When (Lu, Ta) co-doped monoclinic HfO2 (P21/c) with 6.25% Lu and 6.25% Ta on the cation sites (stress-free, one quasi-random Hf28Lu2Ta2O64 cell) is calculated with DFT (r2SCAN), the mean static k value at fixed strain is 18.1, the smallest principal value of εr^S (static) is 14.8, the intermediate principal value of the clamped static dielectric tensor is 18.9 and the ε_max^S (static, largest principal value) is 20.6.

When an In atom (bonded to 5 O; 3.93 Å from the defect) at interstitial H (charge +1; as a hydroxyl; nearest metals Ga at 2.5 Å, Zn at 2.5 Å, Zn at 2.7 Å, Ga at 2.8 Å and Ga at 3.0 Å) in InGaZnO4 with an amorphous structure is calculated with HSE06 on r²SCAN geometries (remark: such values missed their lab check, which had only other elements; a learned potential made the glass; includes a lasting rearrangement of the glass), the indium-115 quadrupolar coupling C_Q is -205 MHz.

When an isolated Ge⁰–Ag⁰ atom pair (lowest electronic state found, relative to the separate atoms) is calculated with scalar-relativistic LDA (remark: not checked against measurements), the interaction energy ΔE_int at 0.3 Å is 9284.3 eV, the interaction energy ΔE_int at 0.35 Å is 6201.8 eV, the interaction energy ΔE_int at 0.4 Å is 4341.6 eV, the interaction energy ΔE_int at 0.45 Å is 3122.0 eV, the interaction energy ΔE_int at 0.5 Å is 2220.2 eV and the interaction energy ΔE_int at 0.6 Å is 1186.5 eV.

When the aqueous reaction H2O2 + H14Si9 (SMILES [SiH2]1[SiH]2[SiH2][SiH]3[SiH2][SiH]1[SiH2][SiH]3[SiH2]2) → H2O + H14OSi9 (SMILES O1[SiH]2[SiH2][SiH]3[SiH2][SiH]1[SiH2][SiH]([SiH2]2)[SiH2]3) (undissociated molecules at 1 mol/L in pure water, no explicit solvent) is calculated with ωB97M-V/C-PCM//B3LYP-D4 (remark: checked against only a few measurements), the G(products) − G(reactants) at 25 °C is -471.9 kJ mol⁻¹.

When the reaction [S]* + MoCl5 → Cl* + [S]MoCl4* at a full inhibitor layer of benzenethiol (bound by PhSH → C6H5* + S* + ½ H2; 2.0 per nm²) on bare W(110) slab (1.48 nm² cell, gas at 10 Pa) is calculated with transition-state theory on optB88-vdW//r²SCAN+rVV10 (remark: not checked against measurements; from a constrained structure, not a true saddle; the product can fall back, so it assumes a further step that takes 1 s; with estimated vibrations), the log10 of the site-normalised net rate (s⁻¹) at 250 °C, parallel reactions not considered is 2.2, the log10 of the site-normalised net rate (s⁻¹) at 400 °C, parallel reactions not considered is 0.0 and the log10 of the site-normalised net rate (s⁻¹) at 550 °C, parallel reactions not considered is -2.7.

When the gas-phase reaction Ti(OMe)4(NH3) → Ti(OMe)4 + NH3 is calculated with a collision-limit estimate on ωB97M(2)//PBE0-D3(BJ) (remark: not checked against measurements; at the collision or kT/h limit), the maximum possible log10 k∞ at 400 °C, k∞ in s⁻¹ is 13.1.

We ran hybrid DFT (HSE06) on an O2 molecule at an interstitial site in amorphous InGaZnO with an In:Ga:Zn ratio of 1:3:2 (remark: a learned potential made the glass; not checked against measurements, and a related check on crystals missed) and found that its site-to-site standard deviation of the 0/-2 thermodynamic transition level (sites beside voids) is 0.26 eV, its site-to-site standard deviation of the 0/-1 thermodynamic transition level (sites beside voids) is 0.38 eV and its site-to-site standard deviation of the -1/-2 thermodynamic transition level (sites beside voids) is 0.29 eV.

We ran DFT (r2SCAN) on β-Ga2O3 (C2/m) with In on 1.67% of the Ga sites (6.3×10²⁰ cm⁻³) (periodic array of neutral dopants, site beside 6 O, at the undoped r2SCAN lattice, site symmetry m) (remark: not checked against measurements) and found that its mean nearest-neighbour distance of indium is 2.134 Å, its shortest In nearest-neighbor distance is 2.074 Å, its maximum In–ligand bond length is 2.193 Å, its displacement of the In atom from its ideal lattice site is 0.04 Å and its mean undoped-host bond length at the substitution site is 1.998 Å.

We ran harmonic transition-state theory on optB88-vdW//rev-vdW-DF2 on the reaction Hf(N(CH3)2)2(NH2)* + H* → Hf(N(CH3)2)(NH2)* + HN(CH3)2* on Hf/N-terminated HfN(100) (remark: the same calculation in rev-vdW-DF2 missed its lab check on barriers; the program warned about an electronic state; only an estimate, as no saddle converged) and found that its 300 °C reverse rate constant per site at unit coverages, log10(k/s⁻¹) is 6.1.

When substitutional Sb on the Hf site (Sb_Hf) in hafnon (HfSiO4) (with the pure elements as reservoirs) is calculated with r²SCAN with HSE06 band edges (remark: not checked against measurements), the defect formation energy at mid-gap is 8.77 eV and the energetically most favorable charge state, Fermi level halfway between VBM and CBM is -1 e.

We ran r²SCAN+rVV10 on a free-standing (112) slab of tetragonal (P42/nmc) HfO2 with 8 cation layers (indexed on a 3.6 × 3.6 × 5.2 Å cell, with 1 H2O taken up on each face per 36 Å² cell) (remark: not checked against measurements) and found that its energy of the parent bulk crystal relative to the bulk monoclinic (P21/c) phase is 127.8 meV per cation.

When SiClF2 on Ni/Si-terminated NiSi(111) is calculated with rev-vdW-DF2, the net atoms-in-molecules (AIM) charge of the adsorbate is -0.29 e, the ΔΦ_ads at an area of 1.16 nm² per adsorbate is 0.43 eV and the highest harmonic wavenumber of the adsorbate is 886 cm-1.

We ran r²SCAN+rVV10 on the reaction AsH2C(CH3)3(g) → AsHC(CH3)3* + H* (dissociative adsorption) at the two atoms of one dimer (bare Si and bare Si) on 2×1-reconstructed Si(001), otherwise H-terminated (2.36 nm² cell) (remark: this method missed its lab check on barriers) and found that its activation barrier from the adsorbed state is 0.43 eV, its transition state energy with respect to the isolated reactants is -0.85 eV and its reverse barrier is 1.90 eV.

When β-brass (CuZn) (Pm-3m) is calculated with r²SCAN+rVV10//rev-vdW-DF2 (remark: not checked against measurements; has imaginary modes), the harmonic ΔG of formation at 200 °C is -0.116 eV atom⁻¹, the harmonic ΔG of formation at 300 °C is -0.116 eV atom⁻¹ and the harmonic ΔG of formation at 400 °C is -0.117 eV atom⁻¹.

We ran ωB97X-D3(BJ) on gaseous MoOCl(OMe) (name: chloro(methoxo)oxomolybdenum) and found that its ZPVE is 1.252 eV, its harmonic wavenumber of the lowest-frequency vibration is 47 cm-1 and its largest harmonic wavenumber is 3134 cm-1.

We ran PBEsol + Boltzmann transport on C14 ScRu2 (remark: the same calculation in r2SCAN missed its lab check; the mean free path is too short for Boltzmann transport to be reliable) and found that its ρph along the a axis at 295 K is 68.5 μΩ·cm, its phonon-limited electrical resistivity along c at 295 K is 39.2 μΩ·cm and its phonon-limited electrical resistivity at 295 K, averaged over directions is 54.8 μΩ·cm.